At the PBE0-D3(BJ) level, the gas-phase reaction ZnCp2 + H2O → ZnCp(OH) + CpH (remark: not checked against measurements; the saddle lies below the separated products; the barrier from the reactants' complex may be much higher) shows an apparent enthalpy barrier of the single step at 298 K, relative to infinitely separated reactants of 10.6 kJ/mol and a ΔS‡ (298 K, 1 bar), one step, relative to separated reactants of -166 J/(mol K).

According to r²SCAN+rVV10, the reaction RuCp2 → C10H9Ru* + H* (by C-H scission; RuCp2 = bis(cyclopentadienyl)ruthenium) at a full inhibitor layer of (dimethylamino)trimethylsilane (bound by SiMe3(NMe2) → SiC5H14N* + ½ H2; 1.9 per nm²) on bare Ru(0001) (1.57 nm² cell) (remark: an unconfirmed saddle; the inhibitors move aside, over an unknown barrier) has a Bader partial charge on the reacting C atom in the transition-state structure of -0.30 e and a Bader partial charge on the reacting H atom in the transition-state structure of 0.01 e.